First-principles data

## (111) Co3InN surface (Pm-3m, #221), a half-occupied layer of N termination above Co3In
r²SCAN results
average surface stress (f_xx + f_yy)/2 (positive in tension): 1.7 N/m

## (001) AuMn surface (P4/mmm, #123), a half-occupied layer of Au termination above Mn
r²SCAN results
average surface stress (f_xx + f_yy)/2 (positive in tension): 1.6 N/m

## (10-11) Al3CeNi2 surface (P6/mmm, #191), a half-occupied layer of Al termination above Ni
r²SCAN results
average surface stress (f_xx + f_yy)/2 (positive in tension): 0.6 N/m

## (100) FeB-type BMn surface (Pnma, #62), Mn termination above B
r²SCAN results
average surface stress (f_xx + f_yy)/2 (positive in tension): 0.5 N/m